Calculated properties

According to r2SCAN with HSE06 band edges, Ir on Zn's site in ZnInGaO4 (space group R3m) (remark: spin-orbit coupling matters here, and is left out; less sure for a partly filled d or f shell; the host's gap may be too narrow) has a transition level above valence band (+2/+1) of 1.99 eV and a transition level below conduction band (+2/+1) of 1.03 eV.